## LaPdMnGe2(100) surface (space group I-4m2), thickness t = 6.4 Å
SevenNet-l3i5 (machine-learned potential) results
specific surface energy: 1.0 J m⁻²

## La2ZnSi(010) surface (space group P2_1/m), thickness t = 6.2 Å
MACE-MPA-0 (machine-learned potential) results
specific surface energy: 0.8 J m⁻²

## Li6NCl3 (space group P-3m1), (11-20) surface, 5.4 Å film
LDA results
remark: doubtful: it includes the strain energy of another functional's geometry
specific surface energy: 0.6 J m⁻²

## Ba3Cu2O5(010) surface (space group Immm), thickness t = 6.1 Å
BEEF-vdW results
remark: doubtful: it includes the strain energy of another functional's geometry
specific surface energy: 0.7 J m⁻²

## CrRh3(311) surface (space group Pm-3m), thickness t = 4.5 Å
PBEsol+SOC results
specific surface energy: 2.8 J m⁻²

## Ag2AsS3(010) surface (space group Imm2), thickness t = 22.8 Å
PET-OMAD-S (machine-learned potential) results
specific surface energy: 0.2 J m⁻²

## Cs2CdGeTe4(100) surface (space group I-42m), thickness t = 9.0 Å
HSE06 results
specific surface energy: 0.1 J m⁻²

## ScPd(110) surface (space group Cmcm), thickness t = 9.4 Å
PET-OMat-S (machine-learned potential) results
specific surface energy: 1.3 J m⁻²

## TaRu3(0001) surface (space group P6_3/mmc), thickness t = 4.3 Å
r2SCAN results
specific surface energy: 2.4 J m⁻²

## Rb2MgCdF6 (space group Fm-3m), (110) surface, 11.9 Å film
r2SCAN+D3(BJ)-ATM results
specific surface energy: 1.0 J m⁻²

## Rb2KCoH6(110) surface (space group Fm-3m), thickness t = 8.8 Å
PET-OMat-S+D3(BJ) (machine-learned potential) results
specific surface energy: 0.5 J m⁻²

## Cu3In2(0001) surface (space group P-3m1), thickness t = 10.8 Å
LDA results
remark: doubtful: it includes the strain energy of another functional's geometry
specific surface energy: 1.1 J m⁻²